DFT results

Experiment gives unstrained Fe (α, Im-3m) a density of 7.87 g/cm³. Within GGA-PBE, bcc Fe (space group Im$\bar{3}$m) ((001) in-plane biaxial strain of -2%) is found to have a density of 8.322 g/cm³, a mean distance to the nearest neighbour of 2.438 Å, a shortest distance from Fe to its first shell of neighbours of 2.438 Å, a longest distance from Fe to its first shell of neighbours of 2.438 Å and a strain normal to the (001) plane of 2.285 %.
rhombohedral Ba$_{2}$ClP (space group R$\bar{3}$m) ((10$\bar{1}$0) in-plane biaxial strain of -1.5%) was studied in GGA-PBEsol (remark: without LO-TO splitting), where its highest zone-center phonon frequency equals 223 cm-1.
Measurements on SiO2 (P3221) find a band gap of 8.9 eV (α-quartz). Within PBE0@PBE, alpha-quartz SiO2 (space group P3221) is found to have a calculated band gap of 8.29 eV.
hexagonal InTe (space group P6$_{3}$/mmc) was studied in PBE+D3(BJ), where its lowest optical phonon at the zone centre (negative if imaginary) equals 17.19 cm⁻¹.